Simulation summary

With r²SCAN, we obtain for CNAS (NbAl₃Ca₃Si₂O₁₄) a rms displacement along one axis at 0 K (Ca) of 0.052 Å, a rms displacement along one axis at 0 K (Al) of 0.045 Å, a rms displacement along one axis at 0 K (Nb) of 0.033 Å, a rms displacement along one axis at 0 K (Si) of 0.042 Å and a rms displacement along one axis at 0 K (O) of 0.058 Å.
Calculations on orthorhombic barium lanthanum gallium oxide (BaLaGa₃O₇) in Cmm2, #35 with r²SCAN yield a rms displacement along one axis at 0 K (Ba) of 0.037 Å, a rms displacement along one axis at 0 K (La) of 0.036 Å, a rms displacement along one axis at 0 K (Ga) of 0.038 Å and a rms displacement along one axis at 0 K (O) of 0.060 Å.